DFT results

* clean TiN(100), one impact of a neutral 50 eV Ar atom, launched straight down at a 0 K slab, toward a spot 0.1 Å from the middle of the widest space between top atoms, on a line 1.40 Å from one top N and 1.58 Å from a second, depths counted down from the highest host atom, negative values lying above it: r2SCAN molecular dynamics (remark: one trajectory, not a mean) net potential-energy increase ΔEp after 0.8 fs -0.03 eV, net potential-energy increase ΔEp after 5 fs -0.03 eV, net potential-energy increase ΔEp after 9.2 fs 0.25 eV, net potential-energy increase ΔEp after 13.4 fs 2.04 eV, net potential-energy increase ΔEp after 17.8 fs 8.84 eV, net potential-energy increase ΔEp after 22.8 fs 20.83 eV
* niobium nitride (P-6m2), Pd diffusing by the vacancy mechanism, substituting for N, as a complex with a vacant N site: PBEsol on r2SCAN geometries (remark: not checked against measurements; the host rearranges differently round the pair and the lone vacancy) binding energy of the solute–vacancy pair (positive values mean binding) 0.70 eV